Simulation summary

When Gd6UO12 [R-3] is calculated with DFT (r2SCAN), the number of electrons in occupied 5f states per U atom is 2.4, the U 5f-band center vs. VBM (occupied states) is -2.08 eV, the number of electrons in occupied 2p states per O atom is 4.8 and the O 2p-band center vs. VBM (occupied states) is -1.90 eV.

When the 193Ir Mössbauer spectrum of LaIrZn3 [Cmcm] is calculated with DFT (r2SCAN), the Ir Mössbauer isomer shift with respect to iridium metal is 1.19 mm/s.

We ran DFT (r2SCAN) on Li2RhIn [F-43m] and found that its Fermi-level DOS projected onto Rh 4d orbitals (per eV per Rh atom) is 0.49, its Fermi-level DOS projected onto In 5s orbitals (per eV per In atom) is 0.058 and its Fermi-level DOS projected onto In 5p orbitals (per eV per In atom) is 0.55.

We ran r²SCAN shifted to the HSE06 gap on CaBe2N2 [I4/mcm] and found that its direct optical absorption onset E_onset at 1 μm⁻¹ is 4.50 eV, its calculated optical absorption onset relative to Eg is 0.82 eV, its direct optical absorption onset E_onset at 10 μm⁻¹ is 4.59 eV, its direct absorption coefficient at 589 nm is 0.00 per μm and its ideal solar cell efficiency for a 0.5 μm thick absorber with direct absorption only is 0.0 %.